First-principles data

r2SCAN+SOC gives Va_Ti (q = 0) (6-fold site) in Ti6AuAs2 (P31m, No. 157) (27-atom cell, from the pure elements) (remark: doubtful: it includes the strain energy of another functional's geometry) a formation energy of 1.67 eV. MACE-MPA-0 (machine-learned potential) predicts that SnPt3Te8 (P-3m1, No. 164) has an elastic Debye temperature of 186.4 K. r2SCAN+rVV10 gives Fe_Al in RuCu3Al8 (Pm-3m, No. 221) (1 in 32) a substitution energy of 1.50 eV. rVV10 predicts that Sb_Se (site 1 of 7) in TaMo3Se7Te (P1, No. 1) (1 in 14) has a substitution energy of 1.77 eV.